First-principles data

| formula | symmetry | system | method | result |
|---|---|---|---|---|
| K₂NpSe₆Sm₂ | C2/m | - | r²SCAN+rVV10 | sizes of spin moments without 4f moments (with spin-orbit coupling, Np) 2.88 μB |
| B₂BaPt₇Sr₂ | R3̄m | - | r2SCAN | field gradient Vzz (B) -0.06 ×10²¹ V/m² |
| anosovite-type tantalum(V) nitride | - | W on the Ta site, at (0, 0.13, 0.56), Wyckoff 8f | r²SCAN with HSE06 band edges | transition level above valence band (+1/0) 2.16 eV; transition level below conduction band (+1/0) 0.07 eV |
| Ca₂FeGe₄Pt₃ | P4̄m2 | - | r2SCAN | field gradient Vzz (Fe) -0.87 ×10²¹ V/m² |
| Hf₂S₃Se₃ | Pm | - | HSE06 + SOC | undoped Seebeck coefficient (600 K) -35 μV/K |
| CoHf₂Mo | Fm3̄m | - | r²SCAN + SOC | magnetic anisotropy constant 3.54 MJ/m³; magnetic anisotropy energy 1.5 meV per magnetic atom |
| CaIr₃Ni₂ | P6/mmm | - | r2SCAN | field gradient Vzz (Ir) -17.1 ×10²¹ V/m²; field gradient's asymmetry (Ir) 0.15; quadrupole coupling size (Ir) 338 MHz; highest NQR line (Ir) 170 MHz |
| quartz-type BPO4 | P3121 | - | r2SCAN | rms displacement along one axis at 0 K (B) 0.050 Å; rms displacement along one axis at 0 K (P) 0.037 Å; rms displacement along one axis at 0 K (O) 0.054 Å |
| KTP-type KO₅PSn | - | Sb on the Sn site, Wyckoff site 4a, x = 0.25, y = 0.75, z = 0.8 | DD-RSH-CAM | transition level above valence band (+1/-1) 6.05 eV; transition level below conduction band (+1/-1) 1.75 eV |
| BaV3O8 | P-1 | - | r²SCAN+U | rms displacement at 298 K (V, c) 0.087 Å |
| P213 CoSi(100) on Ia-3 In2O3(100) | - | - | r²SCAN+rVV10 | interface dipole -0.51 eV |
| CuGaSeTe | R3m | - | r²SCAN+rVV10 | rms displacement along one axis at 298 K (Cu) 0.128 Å; rms displacement along one axis at 298 K (Ga) 0.114 Å; rms displacement along one axis at 298 K (Te) 0.109 Å; rms displacement along one axis at 298 K (Se) 0.105 Å |
| tricalcium aluminate | I4/mmm | Fe on the Al site, under the most favorable growth conditions for the defect | r²SCAN with HSE06 band edges | formation energy with Fermi level in mid gap 0.17 eV |
| GaIr₂V | P4/mmm | - | r²SCAN + SOC | magnetic anisotropy constant 0.34 MJ/m³; magnetic anisotropy energy 0.12 meV per magnetic atom |
| Ti6Fe5Ir | Cmmm | - | r²SCAN + SOC | orbital moments (spins along b, Ir) 0.026 μB; orbital moments (spins along c, Ir) 0.030 μB |
| AgLaSTe | R3̄m | CB electrons | HSE06 + SOC | highest power factor over relaxation time (300 K) 13 ×10¹⁰ W/(m K² s); highest power factor over relaxation time (600 K) 32 ×10¹⁰ W/(m K² s); highest power factor over relaxation time (900 K) 48 ×10¹⁰ W/(m K² s) |